PBEsol ΔSCF on r2SCAN+rVV10 geometries run on adsorbate-free cubic-phase TaN(100) with structural distortion, surface Ta atom (bonded to 5 N, and to S of the adsorbate; 0.6 Å below the adsorbate-free surface's top heavy atom; one of 2 alike) beside reacted H2S (split into SH (on Ta) and H (on Ta)), areal coverage of 0.65 per square nanometer (remark: its lab check passed, but had no case like this; the thin slab distorts; the surface is metastable, as it has a lower form; the slab is probably too thin, so it may be 0.4 eV off; other products may be lower) finished: XPS chemical shift of Ta 4f7/2 from the substrate component = -0.31 eV
RPBE-D3//r2SCAN+rVV10 run on adsorbed GaF₃ on hydroxylated alpha-Al₂O₃(0001), 15.3 bridging OH/nm², molecular adsorption, coverage 0.73 nm⁻² (remark: not checked against measurements) finished: E_ads (negative for stable adsorption) = -2.22 eV
r²SCAN run on CdTe (cadmium telluride) (space group F4̄3m), interstitial He at the intrinsic stacking fault on (111), q = 0 (remark: not checked against measurements) finished: E_seg at the most favorable fault site, negative for attraction to the fault = -0.075 eV
rev-vdW-DF2 run on clean Si(111)-2×2 with adatoms, band of the Si-H stretch of SiH bonded to four Si (one mode per cell) at the reacting site after the step SnH4(g) → SnH3* + H* (at an adatom and the nearest rest atom (bare Si and bare Si)), 1.5 nm² cell (remark: not checked against measurements; the product may have lower forms) finished: per-cell infrared absorption intensity for light polarized normal to the surface = 48 km/mol
r2SCAN+rVV10//rev-vdW-DF2 run on RuI2 adsorbed on Ru(0001) (remark: the same calculation in rev-vdW-DF2 missed its lab check) finished: formation energy relative to Ru(s), HI(g) and H₂(g) = -3.63 eV
r2SCAN with half a core hole run on amorphous indium gallium zinc oxide with an atomic ratio of In:Ga:Zn = 2:1:1, O atom (neighbours Zn at 1.96 Å (which has 4 O), Zn at 1.99 Å (4 O), In at 2.15 Å (6 O), In at 2.16 Å (6 O)), defect-free, quenched sample 4, rearranged to a lower-energy structure, broadened by 1 eV, energy axis aligned to the experimental ZnO peak (remark: not checked against measurements; a learned potential made the glass) finished: cross section at the 1st of 5 maxima in the O K-edge NEXAFS spectrum = 0.86 Mb, O K-edge absorption cross section at the 2nd of 5 peaks = 0.97 Mb, O K-edge absorption cross section at the 3rd of 5 peaks = 0.86 Mb, peak absorption cross section σ_peak at the oxygen K edge (4th peak out of 5) = 1.13 Mb, peak absorption cross section σ_peak at the oxygen K edge (5th peak out of 5) = 0.39 Mb
r2SCAN+rVV10 run on clean W(110), (cyclopentadienyl)tris(dimethylamido)hafnium adsorbed on a full inhibitor layer of pyrrole (bound by pyrrole → C4H4N* + ½ H2; 4.7 per nm²), less one molecule per cell,, 1.48 nm² supercell (remark: not checked against measurements) finished: molecular E_ads, negative for exothermic adsorption = -1.19 eV
ωB97M(2) with measured sublimation enthalpies run on the reaction Rh(acac)3(g) + 7/2 CH3CH(CH3)OH(g) → Rh(s) + Hacac(g) + 7/2 CH3C(CH3)O(g) + 4 CH3CHO(g) + C2H4(g), Hacac: acetylacetone (enol), acac: acetylacetonate (remark: the same calculation in ωB97M-V missed its lab check) finished: enthalpy change of the reaction at 298 K = 3.10 eV
LAK on r2SCAN geometries run on indium gallium oxide (amorphous, 1 In per 5 Ga), interstitial H (charge 0; as H on metal; nearest metals Ga at 2.2 Å, In at 2.8 Å, Ga at 2.8 Å, Ga at 3.0 Å and Ga at 3.1 Å) (remark: not checked against measurements; a learned potential made the glass; the structure isn't a minimum in HSE06; this form is never the stable one in HSE06) finished: second-moment width √M2 of the full In, Ga and H ESR hyperfine envelope = 24.8 mT, overall ESR hyperfine broadening from In, Ga and H nuclei (standard deviation σ, single dominant nucleus excluded) = 9.1 mT, participation ratio P of the spin distribution (~180-atom cell, whole cell = 1) = 0.017
r2SCAN-D4//PBE0-D3(BJ) run on gas-phase reaction AlMe2(OiPr) + H2O → AlMe(OH)(OiPr) + CH4 (remark: not checked against measurements; the reactants first form a complex; the barrier from the reactants' complex may be much higher) finished: Δ‡H (one step, 298 K, from separated reactants) = -25.8 kJ mol⁻¹
r2SCAN+rVV10 run on 180° domain wall on the (101̄0) plane in wurtzite Al₀.₇₄₁Ca₀.₁₃₀Si₀.₁₃₀N, zigzag IDB* wall, 1 random configuration, cell size 216 sites finished: lav(Al), domain interior = 1.908 angstrom, lav(Ca), domain interior = 2.234 angstrom, lav(Si), domain interior = 1.787 angstrom, mean bond length of Al at the wall = 1.902 angstrom, mean bond length of Ca at the wall = 2.262 angstrom, mean bond length of Si at the wall = 1.783 angstrom
r²SCAN run on ZrN (zirconium mononitride) (space group Fm3̄m), interstitial Pt (Ptᵢ) diffusion finished: platinum Bader net charge in the minimum-energy state = -1.44 e, magnetic moment of Pt in the lowest-energy state = 0.0 μ_B, ΔV_rel (ground state) = 27.7 Å3, shortest Pt–N interatomic distance in the most stable configuration = 2.02 angstrom, shortest Pt–Zr interatomic distance in the most stable configuration = 2.45 angstrom
binary-encounter-Bethe (BEB) theory on Hartree-Fock orbitals with an ωB97M-V threshold run on gaseous AsCl2, name: arsenic dichloride (remark: not checked against measurements) finished: kiz (Maxwellian, Te = 2 eV) = 2.9e-16 m³/s, kiz (Maxwellian, Te = 3 eV) = 2.2e-15 m³/s, kiz (Maxwellian, Te = 5 eV) = 1.4e-14 m³/s, kiz (Maxwellian, Te = 10 eV) = 7.3e-14 m³/s
r2SCAN+rVV10 run on a-Si₂N₂O, reaction Si-O + NH3 → Si-NH2 + H-O of one molecule with one Si-O bond, one 1.63 Å bond screened for a low transition-state energy, first shell of attacked Si: 3 O and 1 N, of leaving O: 2 Si at 120° from the bond, results at the TS geometry (remark: a learned potential made the glass; the attacked bond doesn't fully break) finished: net atomic charge on the attacked Si (Bader) = 3.18 e, Bader charge on the leaving O atom = -1.55 e, Bader charge of the nitrogen from the molecule = -1.55 e, Bader charge on the transferred H atom = 0.61 e
r²SCAN run on amorphous indium gallium zinc oxide with an atomic ratio of In:Ga:Zn = 4:2:3, O atom (bonded to 2 In and 1 Ga; to 1 In, 1 Ga and 1 Zn without the defect; 3.36 Å from the defect) at interstitial H (charge +1; as a hydroxyl; nearest metals Zn at 2.5 Å, In at 2.6 Å, Ga at 2.6 Å, In at 3.3 Å and Ga at 3.4 Å) (remark: not checked against measurements; a learned potential made the glass; includes a lasting rearrangement of the glass; without the cell's charged background, about 0.2 eV higher per unit of positive charge; with the core hole its sign may differ) finished: initial-state oxygen 1s core-electron binding energy minus its mean value in the film without defects = 0.04 eV, change in the atom's initial-state O 1s binding energy on introducing the defect = -0.21 eV
PBEsol + Landauer transport run on Ti at the Σ11 (113)[1-10] symmetric tilt grain boundary in fcc Ir, substituting for Ir, 1.17 solute atoms per nm² (remark: the same calculation in r2SCAN missed its lab check on pure metals' clean boundaries; the solute hardly binds there; the solute's site lies off the boundary plane; may not be converged) finished: increase in resistance-area product over the clean boundary = 0.081 fΩ m², Sharvin-corrected specific resistance = 0.360 fΩ m², average probability of electron reflection = 42.5 %, Landauer conductance divided by cross-sectional area = 1.180 ×10¹⁵ S/m²
transition-state theory on HSE06-D3(BJ)//r2SCAN+rVV10 run on amorphous Si₃N₄, surface groups: 4.3 NH₂/nm² + 4.3 NH/nm², reaction [C2F3O2]* + MoCl5 → Cl* + [C2F3O2]MoCl4 at a full inhibitor layer of CF3COOH (bound by CF3COOH + NH2* → C2O2F3* + NH3; 3.4 per nm²), less one molecule per cell,, in-plane cell area 1.16 nm², pressure of the gas 10 Pa (remark: not checked against measurements; its edge-sharing tetrahedra may be unusually reactive; one patch of a glass that a learned potential made; the slab has a lower form; with estimated vibrations) finished: log k (base 10, k in s⁻¹) for the surface reaction from the adsorbed state at 400 °C = -7.0
rev-vdW-DF2 run on Mo(CH₂CHCH₂)* → Mo(CH₂CCH₂)* + H* on Mo(111) (remark: this method puts whole depositions too far uphill) finished: ΔE of reaction with adsorbates at infinite separation = -0.04 eV
r2SCAN+rVV10 run on amorphous GaF₃, reaction Ga* + 3 F* + 3 Al(CH3)3(g) → Ga vacancy + Ga(CH3)3(g) + 3 AlF(CH3)2(g) at a top Ga atom (originally bonded to 5 F), 1.39 nm² surface cell (remark: this method missed its lab check on which materials etch; one site of one small amorphous model) finished: ΔE_rxn per atom removed (overall reaction) = -0.37 eV
r²SCAN run on amorphous Ga₂O₃, Ga atom (bonded to 4 O; 2.56 Å from the defect) at interstitial H (charge -1; as H on metal; nearest metals Ga at 1.6 Å, Ga at 2.3 Å, Ga at 2.6 Å, Ga at 2.7 Å and Ga at 3.1 Å) (remark: such values missed their lab check; a learned potential made the glass; usually not the lowest form at this charge; includes a lasting rearrangement of the glass) finished: gallium-71 quadrupolar coupling C_Q = -7.3 MHz, asymmetry parameter of the nuclear quadrupole interaction = 0.32
PBEsol run on rutile phase of TiO₂, coherent (101) epilayer on MoO₂ substrate, SG P1, ideal rutile crystal axes (remark: the same calculation in r2SCAN+rVV10 missed its lab check; r2SCAN+rVV10 missed a lab check of how strain shifts anatase's soft mode; undoped rutile TiO2 comes out much too soft) finished: soft-mode frequency ωs in the a direction = 110 1/cm, soft-mode frequency along the b axis = 99 1/cm, soft phonon frequency for polarization along c = 110 1/cm, a-axis soft-mode contribution normalized to the a-axis ionic dielectric constant = 0.59, soft-mode dielectric strength normalised to the sum over all polar phonons (E ∥ b) = 0.11, fractional soft-mode contribution to ε_ion along c = 0.21
r2SCAN+rVV10 run on single W adatom on Co-substituted Ta(110) (Co in 1/4 of the top layer) (remark: this method missed its lab check on metal adatoms; the adatom is metastable, as it's lower once it enters or rearranges the surface; the slab's magnetism may be an artefact; the added element's arrangement is assumed) finished: adatom adsorption energy E_ads (gas-phase atom as zero, negative if bound) = -6.752 eV
r2SCAN+rVV10 run on amorphous SiO₂ with a methylated surface, used as a model of SiOCH, having 2.8 Si-CH₃ and 1.4 OH per square nanometer, reaction O-H* + SiHCl3 → O-SiHCl2* + HCl, 1.45 nm² supercell (remark: one patch of a glass that a learned potential made; the slab may have a lower form) finished: Bader charge on the reacting O atom in the transition state = -1.56 e, Bader charge on the reacting H atom in the transition state = 0.64 e, Bader charge on the reacting Si atom in the transition state = 2.98 e, Bader charge on the reacting Cl atom in the transition state = -0.72 e
r2SCAN+rVV10 run on a shorted capacitor of polar (Pca21) Hf0.5Zr0.5O2 (111) between Ru(0001) electrodes, 6 cation planes thick, ordered alloy, hcp Ru strained to fit the film, abrupt single-domain model, polarization counted from cubic fluorite, with 1/2 O added and 1/2 H added for each outermost cation at its top interface, polarized toward the top interface (remark: not checked against measurements; the film became distorted at an interface) finished: change in conduction band offset at the top electrode relative to the stoichiometric interface = 0.60 eV